Compound  Symmetry  Method  Result
NaB(OH)4  P212121, no. 19  r2SCAN meta-GGA  H 1s electron count per atom (filled states) 0.4; band center ε_1s − E_VBM of occupied H states -5.73 eV; B 2p electron count per atom (filled states) 1.1; band center ε_2p − E_VBM of occupied B states -5.03 eV; O 2p electron count per atom (filled states) 5.0; band center ε_2p − E_VBM of occupied O states -2.62 eV
Ba2PdZn3Ga4  P-4m2, no. 115  r2SCAN meta-GGA  Ga 4s electron count per atom (filled states) 1.5; occupied Ga 4s band center relative to the Fermi level -6.00 eV; Ga 4p electron count per atom (filled states) 2.8; occupied Ga 4p band center relative to the Fermi level -2.31 eV
CaCoGe2O6  C2/c, no. 15  r²SCAN+U  Co 3d electron count per atom (filled states) 7.2; band center ε_3d − E_VBM of occupied Co states -2.31 eV; Ge 4s electron count per atom (filled states) 0.5; band center ε_4s − E_VBM of occupied Ge states -8.28 eV; Ge 4p electron count per atom (filled states) 1.0; band center ε_4p − E_VBM of occupied Ge states -5.25 eV
CaPtInSn  Amm2, no. 38  r2SCAN meta-GGA  Pt 5d electron count per atom (filled states) 9.1; occupied Pt 5d band center relative to the Fermi level -3.61 eV; In 5s electron count per atom (filled states) 1.3; occupied In 5s band center relative to the Fermi level -5.93 eV; In 5p electron count per atom (filled states) 2.4; occupied In 5p band center relative to the Fermi level -3.13 eV
ZrTaP  Pnma, no. 62  r2SCAN meta-GGA  Zr 4d electron count per atom (filled states) 3.2; occupied Zr 4d band center relative to the Fermi level -2.67 eV; Ta 5d electron count per atom (filled states) 4.2; occupied Ta 5d band center relative to the Fermi level -2.76 eV; P 3p electron count per atom (filled states) 3.6; occupied P 3p band center relative to the Fermi level -4.99 eV
Sc6CoCu  I4/mmm  r2SCAN meta-GGA  Sc 3d electron count per atom (filled states) 1.9; occupied Sc 3d band center relative to the Fermi level -1.22 eV; Co 3d electron count per atom (filled states) 7.9; occupied Co 3d band center relative to the Fermi level -2.02 eV; Cu 3d electron count per atom (filled states) 9.7; occupied Cu 3d band center relative to the Fermi level -3.49 eV
U3Si2C2  I4/mmm  r2SCAN meta-GGA  C 2p electron count per atom (filled states) 3.0; occupied C 2p band center relative to the Fermi level -3.09 eV
Ba13Sn8Si6As22  I-42m, no. 121  r²SCAN+rVV10  Ba 5p electron count per atom (filled states) 6.0; band center ε_5p − E_VBM of occupied Ba states -13.60 eV; Sn 5s electron count per atom (filled states) 1.7; band center ε_5s − E_VBM of occupied Sn states -6.37 eV; Sn 5p electron count per atom (filled states) 2.4; Si 3p electron count per atom (filled states) 2.5
CaLaP  I4/mmm, no. 139  r²SCAN+rVV10  La 5d electron count per atom (filled states) 2.3; occupied La 5d band center relative to the Fermi level -1.97 eV; La 4f electron count per atom (filled states) 0.1; occupied La 4f band center relative to the Fermi level -1.87 eV; P 3p electron count per atom (filled states) 4.2; occupied P 3p band center relative to the Fermi level -2.99 eV
Bi2PdZrO6  C2, no. 5  r2SCAN meta-GGA  Zr 4d electron count per atom (filled states) 1.7; band center ε_4d − E_VBM of occupied Zr states -4.16 eV; O 2p electron count per atom (filled states) 5.0; band center ε_2p − E_VBM of occupied O states -3.36 eV
Cu2AsO4  P-1, no. 2  r²SCAN+U  O 2p electron count per atom (filled states) 5.0; band center ε_2p − E_VBM of occupied O states -4.48 eV
Hf2CTe  R3m, no. 160  r2SCAN meta-GGA  Hf 5d electron count per atom (filled states) 3.0; C 2p electron count per atom (filled states) 3.3; occupied C 2p band center relative to the Fermi level -3.99 eV; Te 5s electron count per atom (filled states) 1.6; occupied Te 5s band center relative to the Fermi level -12.92 eV; Te 5p electron count per atom (filled states) 4.3
Na6UMo4O18  P-1, no. 2  r2SCAN meta-GGA  O 2p electron count per atom (filled states) 4.8; band center ε_2p − E_VBM of occupied O states -1.68 eV
HfAu5  Cmmm, no. 65  r2SCAN meta-GGA  Hf 5d electron count per atom (filled states) 3.0; occupied Hf 5d band center relative to the Fermi level -3.56 eV; Au 5d electron count per atom (filled states) 9.7; occupied Au 5d band center relative to the Fermi level -4.83 eV
Ca6PdGe2  P-62m, no. 189  r2SCAN meta-GGA  Pd 4d electron count per atom (filled states) 9.7; occupied Pd 4d band center relative to the Fermi level -2.91 eV; Ge 4s electron count per atom (filled states) 1.8; occupied Ge 4s band center relative to the Fermi level -7.63 eV; Ge 4p electron count per atom (filled states) 4.3; occupied Ge 4p band center relative to the Fermi level -1.28 eV
K2Ce2PuSe6  C2/m, no. 12  r²SCAN+rVV10  K 3p electron count per atom (filled states) 6.0; occupied K 3p band center relative to the Fermi level -13.86 eV; Ce 5d electron count per atom (filled states) 1.9; Ce 4f electron count per atom (filled states) 1.1; occupied Ce 4f band center relative to the Fermi level -0.55 eV; Pu 6d electron count per atom (filled states) 2.1
Sr3Mn2TaO9  P-3m1, no. 164  r²SCAN+U  Mn 3d electron count per atom (filled states) 4.8; band center ε_3d − E_VBM of occupied Mn states -4.58 eV; Ta 5d electron count per atom (filled states) 2.4; band center ε_5d − E_VBM of occupied Ta states -5.14 eV; O 2p electron count per atom (filled states) 5.1; band center ε_2p − E_VBM of occupied O states -3.51 eV
Li2ZnGe  F-43m, no. 216  r2SCAN meta-GGA  Zn 3d electron count per atom (filled states) 10; band center ε_3d − E_VBM of occupied Zn states -8.40 eV; Ge 4s electron count per atom (filled states) 1.6; band center ε_4s − E_VBM of occupied Ge states -9.43 eV; Ge 4p electron count per atom (filled states) 4.3; band center ε_4p − E_VBM of occupied Ge states -3.43 eV
Cs2AgScF6  Fm-3m, no. 225  r2SCAN meta-GGA  F 2p electron count per atom (filled states) 5.7; band center ε_2p − E_VBM of occupied F states -3.27 eV
NaBaPt2Pb4  Amm2, no. 38  r2SCAN meta-GGA  Ba 5p electron count per atom (filled states) 5.9; occupied Ba 5p band center relative to the Fermi level -13.98 eV; Pt 5d electron count per atom (filled states) 9.1; occupied Pt 5d band center relative to the Fermi level -2.96 eV; Pb 6s electron count per atom (filled states) 1.7; occupied Pb 6s band center relative to the Fermi level -8.48 eV
Sc5Co2Ni  I4/mcm, no. 140  r2SCAN meta-GGA  Sc 3d electron count per atom (filled states) 1.9; occupied Sc 3d band center relative to the Fermi level -1.63 eV; Co 3d electron count per atom (filled states) 8.0; occupied Co 3d band center relative to the Fermi level -1.86 eV; Ni 3d electron count per atom (filled states) 8.9; occupied Ni 3d band center relative to the Fermi level -2.02 eV
CaMg2Rh2  P4/mbm, no. 127  r2SCAN meta-GGA  Rh 4d electron count per atom (filled states) 9.0; occupied Rh 4d band center relative to the Fermi level -1.61 eV
Sc4AgAu2Ga  R-3m, no. 166  r2SCAN meta-GGA  Ga 4s electron count per atom (filled states) 1.3; occupied Ga 4s band center relative to the Fermi level -6.56 eV; Ga 4p electron count per atom (filled states) 2.9; occupied Ga 4p band center relative to the Fermi level -2.37 eV
La2Pd3ZnP4  P-4m2  r2SCAN meta-GGA  La 5d electron count per atom (filled states) 2.2; occupied La 5d band center relative to the Fermi level -3.47 eV; La 4f electron count per atom (filled states) 0.2; occupied La 4f band center relative to the Fermi level -2.14 eV; Pd 4d electron count per atom (filled states) 9.1; occupied Pd 4d band center relative to the Fermi level -4.13 eV